First-principles data

Crystal & Space group & Method & Result & experimental value \\
\hline
CsRbEu2Sb2 & P4mm & r2SCAN+rVV10 shifted to the HSE06 gap & ordinary refractive index at 589 nm 2.26; refractive index for 589 nm light polarised parallel to the c-axis 2.42 & - \\
U2CmO6 & Cc & r2SCAN+U shifted to the HSE06 gap & principal refractive index at 589 nm (axis inclined 7° to c) 2.38; refractive index n_b at 589 nm 2.53; refractive index at 589 nm nearly normal to the bc plane 2.72 & - \\
SrPuN2 & P63/mmc & r2SCAN shifted to the HSE06 gap & ordinary refractive index at 589 nm 4.08; refractive index for 589 nm light polarised parallel to the c-axis 2.51 & - \\
K2TiSi6O15 & Cc & r2SCAN shifted to the HSE06 gap & refractive index at 589 nm for light polarized at 16° to a 1.60; refractive index n_b at 589 nm 1.61; principal refractive index at 589 nm (axis inclined 33° to c) 1.62 & K2TiSi6O15 (davanite, P-1): refractive index = 1.69 (at 589 nm, greatest principal value) \\
ZnCr2SnO6 & R3 & r2SCAN+U shifted to the HSE06 gap & ordinary refractive index at 589 nm 2.15; refractive index for 589 nm light polarised parallel to the c-axis 2.14 & - \\
LaBiSe3 & P21/m & r2SCAN+rVV10 shifted to the HSE06 gap & refractive index at 589 nm for light polarized at 37° to a 3.94; principal refractive index at 589 nm (axis inclined 41° to c) 4.03; refractive index n_b at 589 nm 4.57 & - \\
CuVS2 & R3m & r2SCAN shifted to the HSE06 gap & ordinary refractive index at 589 nm 3.51; refractive index for 589 nm light polarised parallel to the c-axis 3.95 & - \\
Rb3TlS3 & C2/m & r2SCAN+rVV10 shifted to the HSE06 gap & refractive index at 589 nm for light polarized at 36° to a 2.01; refractive index n_b at 589 nm 2.16; principal refractive index at 589 nm (axis inclined 46° to c) 2.17 & - \\
LiSn2IBr4 & C2/m & r2SCAN+rVV10 shifted to the HSE06 gap & principal refractive index at 589 nm (axis inclined 30° to c) 2.43; refractive index n_b at 589 nm 2.75; refractive index at 589 nm for light polarized at 56° to a 2.88 & - \\
C10H23N2O2PS2 & P-1 & r2SCAN+rVV10 shifted to the HSE06 gap & refractive index at 589 nm for light polarized at 33° to a 1.57; principal refractive index at 589 nm (axis inclined 34° to c) 1.69; n (λ = 589 nm, E at 46° to b) 1.70 & - \\
C20H14Cl2N2 & P-1 & r2SCAN+rVV10 shifted to the HSE06 gap & refractive index at 589 nm for light polarized at 56° to a 1.77; principal refractive index at 589 nm (axis inclined 49° to c) 1.92; principal refractive index at 589 nm (axis inclined 45° to c) 1.95 & - \\
Mn2ZrS4 & P4122 & r2SCAN shifted to the HSE06 gap & ordinary refractive index at 589 nm 3.19; refractive index for 589 nm light polarised parallel to the c-axis 3.16 & - \\
C12H14Br2CuN2 & P21/c & r2SCAN+rVV10 shifted to the HSE06 gap & refractive index at 589 nm nearly normal to the bc plane 1.71; principal refractive index at 589 nm (axis inclined 8° to c) 1.89; refractive index n_b at 589 nm 1.89 & - \\
IrInH6 & C2 & r2SCAN+rVV10 shifted to the HSE06 gap & refractive index at 589 nm normal to the ab plane 2.05; refractive index n_b at 589 nm 2.37; index of refraction along a at a wavelength of 589 nm 2.39 & - \\
IrP3O9 & Cc & r2SCAN shifted to the HSE06 gap & refractive index n_b at 589 nm 1.72; refractive index at 589 nm for light polarized at 51° to a 1.73; principal refractive index at 589 nm (axis inclined 14° to c) 1.77 & - \\
Cs3PmAc2Te6 & C2/m & r2SCAN+rVV10 shifted to the HSE06 gap & refractive index at 589 nm normal to the ab plane 2.48; refractive index n_b at 589 nm 2.65; index of refraction along a at a wavelength of 589 nm 2.65 & - \\
C20H10O18Sm2 & P-1 & r2SCAN+rVV10 shifted to the HSE06 gap & principal refractive index at 589 nm (axis inclined 41° to c) 1.66; refractive index at 589 nm for light polarized at 29° to a 1.89; n (λ = 589 nm, E at 29° to b) 1.96 & - \\
Ba5(BO3)3(CN) & C2221 & r2SCAN shifted to the HSE06 gap & index of refraction along a at a wavelength of 589 nm 1.75; refractive index n_b at 589 nm 1.77; refractive index for 589 nm light polarised parallel to the c-axis 1.74 & - \\
Rb3PrSm2Se6 & C2/m & r2SCAN+rVV10 shifted to the HSE06 gap & refractive index at 589 nm normal to the ab plane 2.32; refractive index n_b at 589 nm 2.49; index of refraction along a at a wavelength of 589 nm 2.49 & - \\
K6InTe4Cl & P63mc & r2SCAN+rVV10 shifted to the HSE06 gap & ordinary refractive index at 589 nm 2.21; refractive index for 589 nm light polarised parallel to the c-axis 2.22 & - \\
ordered PtSe0.25S0.75 & P-4m2 & r2SCAN shifted to the HSE06 gap & ordinary refractive index at 589 nm 3.49; refractive index for 589 nm light polarised parallel to the c-axis 4.50 & - \\
NpH2Br8 & C2/m & r2SCAN+rVV10 shifted to the HSE06 gap & refractive index at 589 nm for light polarized at 15° to a 2.15; n (λ = 589 nm, E at 19° to b) 2.79; principal refractive index at 589 nm (axis inclined 14° to c) 3.35 & - \\
K3Pr(PO4)2 & P21/m & r2SCAN shifted to the HSE06 gap & refractive index at 589 nm for light polarized at 23° to a 1.66; refractive index n_b at 589 nm 1.66; principal refractive index at 589 nm (axis inclined 23° to c) 1.67 & - \\
ordered Mg0.2Zn0.8O & P3m1 & r2SCAN shifted to the HSE06 gap & ordinary refractive index at 589 nm 1.95; refractive index for 589 nm light polarised parallel to the c-axis 1.94 & - \\
La4Cu6MnS10 & P-1 & r2SCAN shifted to the HSE06 gap & refractive index at 589 nm for light polarized at 11° to a 2.97; n(589 nm, E nearly ⊥ ac) 3.05; principal refractive index at 589 nm (axis inclined 26° to c) 3.08 & - \\
RbSmO2 & R-3m & r2SCAN shifted to the HSE06 gap & ordinary refractive index at 589 nm 1.91; refractive index for 589 nm light polarised parallel to the c-axis 1.83 & - \\
La4Au2O9 & Pbcn & r2SCAN shifted to the HSE06 gap & index of refraction along a at a wavelength of 589 nm 2.29; refractive index n_b at 589 nm 2.06; refractive index for 589 nm light polarised parallel to the c-axis 2.28 & - \\
Cu2Mn3V(PO4)6 & P1 & r2SCAN+U shifted to the HSE06 gap & principal refractive index at 589 nm (axis inclined 47° to c) 1.96; n (λ = 589 nm, E at 38° to b) 2.05; refractive index at 589 nm for light polarized at 15° to a 2.09 & - \\
Ni2CoTeO6 & R3 & r2SCAN+U shifted to the HSE06 gap & ordinary refractive index at 589 nm 2.12; refractive index for 589 nm light polarised parallel to the c-axis 2.11 & - \\
Zn2V3O8 & P-1 & r2SCAN+U shifted to the HSE06 gap & principal refractive index at 589 nm (axis inclined 31° to c) 2.16; n (λ = 589 nm, E at 51° to b) 2.41; refractive index at 589 nm for light polarized at 12° to a 2.47 & - \\
C18H12O6Si & P-1 & r2SCAN+rVV10 shifted to the HSE06 gap & principal refractive index at 589 nm (axis inclined 55° to c) 1.69; n (λ = 589 nm, E at 11° to b) 1.88; principal refractive index at 589 nm (axis inclined 36° to c) 2.01 & - \\
C18H18CuN8O16 & P-1 & r2SCAN+rVV10 shifted to the HSE06 gap & refractive index at 589 nm for light polarized at 42° to a 1.61; n (λ = 589 nm, E at 11° to b) 1.96; principal refractive index at 589 nm (axis inclined 48° to c) 2.22 & - \\